## Ba2 Bi1 O6 Ta1 (space group No. 123)
PBE results
ρ: 7.719 g/cm^3
mean nearest-neighbor separation: 2.273 Å
a-axis length: 4.331 Å
c-axis length: 8.725 Å
mean bond length between the Ba site and its 12 nearest neighbours: 3.074 Å